* RuSi4P4 (P1), Se on P's site, site 1a at 0.34 0.23 0.76, in the growth that favours it most: r²SCAN with HSE06 band edges defect formation energy of the +1 charge state for EF at the valence band edge -0.28 eV, defect formation energy of the 0 charge state for EF at the valence band edge 1.92 eV, defect formation energy of the -1 charge state for EF at the valence band edge 3.59 eV
* tetragonal Rb2TeI6 (P4/mnc), (100) surface, ending in I over I and Rb2TeI2: r²SCAN+rVV10 half the trace of the surface stress tensor (tensile positive) 0.1 N/m
* (1-10)-oriented triclinic Ag3SbF12 surface (P-1, #2), top layer F, then F and F, from the bulk band edges: DFT-HSE06 E_vac − E_CBM 7.3 eV
* (131)-oriented monoclinic Ca5As4P4 surface (C2/m, #12), top layer P, then As, from the bulk band edges: DFT-HSE06 E_vac − E_CBM 3.0 eV
* monoclinic Hf2TiS6 (C2/m, #12), self-localized electron: r²SCAN+rVV10 (remark: no self-trapped carrier was found) self-trapping energy 0.00 eV
* (101)-oriented orthorhombic Ca3AlP3 surface (Pnma, #62), top layer Ca (out of CaP), then P (out of CaP) and Ca, from the bulk band edges: DFT-r2SCAN E_vac − E_CBM 1.9 eV
* CdBeS2 (Pmc21), (110) surface, ending in CdBeS over S, from the bulk band edges: DFT-r2SCAN VBM depth below vacuum 6.0 eV
* rhombohedral Cu4Zr7S16 (R3m, #160), F atom occupying a S lattice site, 9b site (0.17, 0.83, 0.26): r²SCAN with HSE06 band edges ε(+/0) − Ev 1.08 eV, Ec − ε(+/0) 0.01 eV
* (102)-oriented tetragonal KCu4S3 surface (P4/mmm, #123), top layer Cu, then Cu and S: DFT-r2SCAN E_surf 0.3 J/m^2
* Ba2LaAlTe5 (Cmc21), (100) surface, ending in half a plane of Ba2LaAlTe5 over Ba2LaAlTe5, from the bulk band edges: r²SCAN+rVV10 E_vac − E_CBM 3.4 eV
* tetragonal MgIn2SnAs4 (I-42m, #121), H at an interstitial site: DFT-HSE06 ε(+/0) − Ev 0.92 eV, Ec − ε(+/0) 0.00 eV
* monoclinic AgAlSeS (Cc, #9), S vacancy, at the chemical potential limit most favorable to the defect: r²SCAN with HSE06 band edges defect formation energy of the +2 charge state for EF at the valence band edge 0.42 eV, defect formation energy of the 0 charge state for EF at the valence band edge 2.00 eV, defect formation energy of the -1 charge state for EF at the valence band edge 4.32 eV, defect formation energy of the -2 charge state for EF at the valence band edge 7.17 eV
* monoclinic PtI3 (platinum triiodide) (C2/c, #15), Se atom occupying an I lattice site, site (0.14, 0.1, 0.12), multiplicity 8, Wyckoff letter f: DD-RSH-CAM ε(0/−) − Ev 0.65 eV, Ec − ε(0/−) 0.32 eV
* (001)-oriented monoclinic SrGa2As2 surface (P2/m, #10), top layer Ga, then As and Sr and, on the other side, top layer Ga, then As: DFT-r2SCAN surface energy averaged over both terminations 0.53 J/m^2, half the trace of the mean surface stress tensor (tensile positive) 0.2 N/m
* (011)-oriented monoclinic C8H12Cu2O8P2 surface (P21/c, #14), top layer H (out of HO), then H (out of CH2O3), O, half a plane of H, 3 H, Cu, H, CHO3 (out of CH2O3), O (out of HO) and CuC, from the bulk band edges: r²SCAN+rVV10 E_vac − E_CBM 4.1 eV
* monoclinic MnVBr4 (P2/m, #10): r²SCAN+U+rVV10 E above hull 0.0 meV atom⁻¹, calculated density 4.49 g/cm3
* triclinic C10H12CdN4O4 (P-1, #2), N vacancy, Wyckoff position 2i (0.23, 0.12, 0.24): r²SCAN+rVV10 with HSE06 band edges number of singly occupied orbitals in the +1 charge state 0.00, number of singly occupied orbitals in the 0 charge state 1, number of singly occupied orbitals in the -1 charge state 0.00
* triclinic CaZnSi3O8 (P-1, #2), neutral Ca vacancy, under calcium-rich conditions: DFT-r2SCAN unrelaxed defect formation energy 12.07 eV, net magnetic moment change Δμ 2 μB
* YbAu2Si2 (I4/mmm), (101) surface, ending in half a plane of Yb over Au: DFT-r2SCAN half the trace of the surface stress tensor (tensile positive) 0.6 N/m
* InAs (indium arsenide), Na at an interstitial site: DFT-HSE06 ε(+/0) − Ev 0.43 eV, Ec − ε(+/0) 0.00 eV
* RbCdBr3 (Pnma), (001) surface, ending in Br over Rb: r²SCAN+rVV10 energy of occupied surface states above the valence band maximum 0.22 eV, half the trace of the surface stress tensor (tensile positive) 0.0 N/m
* HgGa4As4Se (R3m), La on Hg's site, in the growth that favours it most: r²SCAN+rVV10 with HSE06 band edges energy of defect formation with the Fermi level at the gap centre 1.97 eV
* Ca2Sb2S5 (P21/c), S vacancy, site 4e at 0.5 0.01 0.65: r²SCAN+rVV10 with HSE06 band edges (remark: further charges may be stable) zero-phonon energy for electron capture at a centre of charge +2 1.08 eV, reorganisation energy λ for electron capture by a centre of charge +2 0.78 eV, average phonon energy ⟨ħω⟩ for electron trapping at a defect of charge +2 17 meV, lower bound on the Huang–Rhys factor S for electron capture in charge state +2 45.9, classical electron capture barrier ΔEb (initial charge +2) 0.03 eV
* (010)-oriented orthorhombic Zr3ZnO surface (Cmcm, #63), top layer half a plane of O, then Zr: DFT-r2SCAN half the trace of the surface stress tensor (tensile positive) 1.4 N/m
* CdZnS (Cd fraction 0.25) (P63mc, #186), chemically disordered alloy: r²SCAN+rVV10 ΔEf -0.9 eV per atom
* monoclinic HfZrO4 (HZO) (Pc, #7), W atom occupying a Hf lattice site next to an Y atom occupying a Zr lattice site, compositionally ordered alloy: DFT-HSE06 ε(2−/3−) − Ev 5.05 eV, Ec − ε(2−/3−) 0.53 eV
* (Sb0.875Bi0.125)2Se3 (Pnma, #62), chemically disordered alloy: DFT-HSE06 calculated Eg 1.4 eV
* tetragonal BaSr4Au2O8 (I4/mmm, #139), Sr vacancy: DFT-HSE06 ε(−/2−) − Ev 0.68 eV, Ec − ε(−/2−) 2.33 eV
* (102)-oriented tetragonal Zn4O3S surface (I-42m, #121), top layer Zn, then Zn2O3S, from the bulk band edges: DFT-r2SCAN VBM depth below vacuum 6.2 eV
* rhombohedral SrZr4(AsO4)6 (R-3, #148), Si atom occupying an As lattice site, at the chemical potential limit most favorable to the defect: r²SCAN with HSE06 band edges (remark: further charges may be stable) energy of defect formation with the Fermi level at the gap centre 0.68 eV
* (110)-oriented tetragonal ZnIn2SnAs4 surface (I-42m, #121), top layer As, then 2 In, from the bulk band edges: DFT-HSE06 E_vac − E_CBM 4.6 eV
* monoclinic Nb2PtSe6 (C2/m, #12): r²SCAN+rVV10 E_exf per unit area 23.2 meV/Å², E_exf per atom 83 meV atom⁻¹, N(EF) of the monolayer 0.20 per eV per atom, energy overlap between the valence and conduction bands of a single layer 0.55 eV, single-layer work function Φ 5.27 eV